Calculated properties

Compound & Space group & System & Theory & Result \\
\hline
Sn3Cd3Se5Te & P4mm & on the lattice of Sn3Ge3Se5Te & r2SCAN & mean NN distance 2.853 Å; average Cd-site bond length (6 nearest neighbors) 2.956 Å \\
rhombohedral Ta$_2$W$_3$ & R$\bar{3}$m, rhombohedral & -4.5% uniaxial deformation along [0001], cell otherwise fixed & r2SCAN & mean NN distance 2.651 Å; d$_{min}$(Ta–first shell) 2.657 Å; first-shell Ta bond distance (max.) 2.782 Å \\
monoclinic Hf$_2$ZrSnTe$_6$S$_2$ & P2/m, monoclinic & fixed Hf$_2$TiSnTe$_6$S$_2$ cell & r2SCAN+rVV10 & mean NN distance 2.710 Å; average Zr-site bond length (6 nearest neighbors) 2.684 Å \\
β-germanium(IV) nitride & P6$_3$/m, hexagonal & +3.6% shear deformation between [1$\bar{1}$00] and [11$\bar{2}$0] & HSE06 & mean NN distance 1.829 Å; d$_{min}$(Ge–first shell) 1.825 Å; first-shell Ge bond distance (max.) 1.848 Å \\
monoclinic PtAuAg$_{10}$ & Cm, monoclinic & +1.6% uniaxial deformation along [010], cell otherwise fixed & r2SCAN & mean NN distance 2.867 Å; d$_{min}$(Au–first shell) 2.874 Å; first-shell Au bond distance (max.) 2.940 Å \\
CdSn3Zn2O6 & Cmm2 & on the lattice of MgSn3Zn2O6 & r2SCAN+D3(BJ) & mean NN distance 2.064 Å; average Cd-site bond length (4 nearest neighbors) 2.237 Å \\
zircon-type hafnium orthosilicate & - & +1% uniaxial deformation along [001], cell otherwise fixed & HSE06 & mean NN distance 1.707 Å; d$_{min}$(Hf–first shell) 2.111 Å; first-shell Hf bond distance (max.) 2.266 Å \\
monoclinic In$_3$GaTe$_3$Se & Cm, monoclinic & +1.5% uniaxial deformation along [010], cell otherwise fixed & r2SCAN & mean NN distance 2.954 Å; d$_{min}$(Se–first shell) 2.905 Å; first-shell Se bond distance (max.) 3.035 Å \\
W2Ti & Cmcm & on the lattice of W2Mo & r2SCAN & mean NN distance 2.680 Å; average Ti-site bond length (8 nearest neighbors) 2.762 Å \\
tetragonal SrCaPt$_4$Sb$_4$ & P4mm, tetragonal & +4.5% biaxial strain parallel to (001), zero out-of-plane strain & r2SCAN & mean NN distance 2.875 Å; d$_{min}$(Sb–first shell) 2.694 Å; first-shell Sb bond distance (max.) 2.785 Å \\
tetragonal PdCu$_4$ & P4$_2$/m, tetragonal & +2.4% biaxial strain parallel to (001), zero out-of-plane strain & r2SCAN & mean NN distance 2.568 Å; d$_{min}$(Pd–first shell) 2.583 Å; first-shell Pd bond distance (max.) 2.764 Å \\
monoclinic Hf$_3$RhCo$_4$Ir$_4$ & P2/m, monoclinic & fixed Ti$_3$RhCo$_4$Ir$_4$ cell & r2SCAN & mean NN distance 2.600 Å; average Hf-site bond length (12 nearest neighbors) 2.664 Å \\
monoclinic FeAg$_2$CuO$_4$ & P2/m, monoclinic & +2.25% shear deformation between [010] and [001] & PBEsol & mean NN distance 1.938 Å; d$_{min}$(O–first shell) 1.868 Å; first-shell O bond distance (max.) 2.143 Å \\
Nb6CuP2 & P-62m & on the lattice of Zr6CuP2 & PBEsol & mean NN distance 2.704 Å; average distance from the Nb site to its first coordination shell 3.006 Å \\
monoclinic Cs$_3$RhClF$_5$ & Cm, monoclinic & fixed Rb$_3$RhClF$_5$ cell & HSE06 & mean NN distance 2.283 Å; average distance from the Cs site to its first coordination shell 2.945 Å \\
21R-SiC & R3m & +6.75% shear strain between [1-100] and [0001] & r2SCAN & mean NN distance 1.867 Å; d$_{min}$(C–first shell) 1.863 Å; first-shell C bond distance (max.) 1.917 Å \\